GGA-PBEsol gives cinnabar cadmium(II) telluride a mass density of 6.630 g/cm³, an average nearest-neighbor distance of 2.825 Å, a unit-cell edge length a of 4.514 Å, a lattice parameter c of 10.22 Å and a minimum nearest-neighbour distance for Cd of 2.825 Å. When CdTe (cubic, F-43m) is measured, the density is 5.86 g/cm³.

GGA-PBE gives nickel disilicide (NiSi2) (Fm-3m) (+1.5% equibiaxial strain in (001)) a mass density of 4.690 g/cm³, an average nearest-neighbor distance of 2.365 Å, a shortest center-to-vertex distance in the Si coordination polyhedron of 2.365 Å, a distance from Si to its farthest first-shell neighbor of 2.365 Å and a (001) out-of-plane strain of -2.165 %. As measured, unstrained NiSi2 (Fm-3m) has a density of 4.86 g/cm³.